Calculated properties

[HSE06] FeNiSe4 (space group No. 12), sheet, 1-layer slab: magnetic moment = 0.3 μ_B/atom
[HSE06] Sc2ZrO (space group P63/mmc), (11-20) surface, 7.9 Å film: theoretical E_gap = 0.0 eV
[r2SCAN] ZnN2O6 (space group No. 205), As_N, 1 out of 8: energy of substitution = -2.0 eV
[HSE06] ordered ScTe0.5Se0.5(11-20) surface (space group No. 194), 3.9 Å thick layer: electronic DOS in a window of about ±0.4 eV centered on the Fermi energy = 0.566 states/eV per atom
[r2SCAN+rVV10] CoTeI (space group No. 11) (remark: doubtful): m_e* = 0.48 m₀
[TM] NbMo3Al4 (space group No. 107): formation enthalpy = -0.2 eV per atom
[HSE06] MgHf2Pd9 (space group P4/mmm), Zn substituting for Pd (site 2 of 4), 1 in 18: electronic DOS in a window of about ±0.4 eV centered on the Fermi energy = 0.155 states/eV per atom
[r2SCAN] Ga2SSeTe(010) surface (space group No. 8), 5.8 Å thick layer: conduction band minimum below the vacuum level = 4.0 eV